Calculated properties

[DFT (r2SCAN)] amorphous InGaZnO4, Ga atom (bonded to 4 O; 2.85 Å from the defect) at an O vacancy holding one H (charge +1; as H on metal; the missing O was bonded to 2 In and 1 Zn; nearest metals In at 2.1 Å, In at 2.1 Å, Zn at 2.3 Å, Ga at 2.9 Å and Zn at 3.1 Å) (remark: such values missed their lab check; a learned potential made the glass; the structure isn't a minimum in HSE06): C_Q(⁷¹Ga) = -12.9 MHz, asymmetry parameter of the nuclear quadrupole interaction = 0.66
[HSE06 on r²SCAN geometries] amorphous Ga2O3, Ga atom (bonded to 4 O; 3.74 Å from the defect) at an O vacancy (charge 0; the missing O was bonded to 3 Ga; nearest metals Ga at 1.5 Å, Ga at 1.7 Å, Ga at 2.2 Å, Ga at 3.3 Å and Ga at 3.5 Å) (remark: such values missed their lab check; a learned potential made the glass): C_Q(⁷¹Ga) = 24.8 MHz
[HSE06 on r²SCAN geometries] amorphous In-Ga-Zn-O (In:Ga:Zn = 1:2:1), Ga atom (bonded to 4 O at 1.86 to 1.87 Å), defect-free, quenched sample 4 (remark: such values missed their lab check; a learned potential made the glass): C_Q(⁷¹Ga) = -5.0 MHz